DFT results

At the DFT-PBEsol level, TlScGeF6 (P312) shows a lowest ω_opt(Γ) (< 0 if imaginary) of -86.58 1/cm, a mean electronic dielectric constant ε∞ of 2.756, a directionally averaged long-wavelength refractive index of 1.660 and a birefringence Δn (ne − no) of -0.090.